First-principles data

Cd3Hg3SSe2Te3 (Cm) | r2SCAN meta-GGA | highest Γ-point phonon frequency of the simulation cell 231.6 cm-1 | ΔE_mix vs. Cm Cd3Hg3Se2Te4 and Cm Cd3Hg3Se2S4 10.74 meV atom⁻¹
C4VW3 (P-6m2) | PET-OMat-S (machine-learned potential) | G_VRH 230.6 GPa | modulus of elasticity (Hill average) 568.3 GPa | C11 649.2 GPa | C12 186.8 GPa | C13 170.4 GPa | C33 852.1 GPa
Sc2Te (I4/mmm), (001) biaxial strain, ε = -1.5% | r2SCAN+SOC | atomic volume 22.2 Å3/atom
LuNiZn4 (P-6m2) | OFR2 | atomic volume 15.1 Å3/atom
LuO3Y (Pnma), (001) biaxial strain, ε = +1.5% | PET-OMAD-S+D3(BJ) (machine-learned potential) | E_strained − E_unstrained 4.530 meV atom⁻¹ | mean in-plane normal stress in the tension-positive convention 3.393 GPa
YTa2Si2C (P4/mmm) | DFT (PBEsol) | wavenumber of the lowest-lying optical phonon at the Brillouin zone centre (negative if imaginary) 106.1 cm-1
Br6Cu2Te (R-3) | HSE06+D3 | atomic volume 30.1 Å3/atom
Ir7W (Fm-3m) | DFT-LDA | atomic volume 13.9 Å3/atom
LiPdH (P4/mmm) | BEEF-vdW | ρ × λ parallel to the c axis 15.26 10⁻¹⁶ Ω m²
Au3Mo (R-3m) | DFT-LDA | near-Fermi-level density of states (DOS, window half-width ≈ 0.2 eV) 0.697 states/eV per atom | Fermi velocity averaged over the Fermi surface 5.090 10⁵ m/s
In2Se (R-3m) | BLYP | near-Fermi-level density of states (DOS, window half-width ≈ 0.2 eV) 0.065 states/eV per atom
Cu2S3SeSnZn (Cm) | DFT (PBEsol) | atomic volume 20.2 Å3/atom
In2Ga2PSb3 (P3m1), +0.8% uniaxial strain along [0001] | r2SCAN meta-GGA | atomic volume 29.9 Å3/atom
Y3ZnCu2 (P4/mmm) | r2SCAN+D3(BJ)+SOC | E_form -0.28 eV atom⁻¹
lime (CaO), pressurized to 12 GPa | DFT-LDA | static dielectric constant κ 12.5 [experiment: CaO (NaCl type, Fm-3m) at ambient pressure: static permittivity = 11.8]
BaMnN3 (Cmcm) | HISS+SOC | atomic volume 14.4 Å3/atom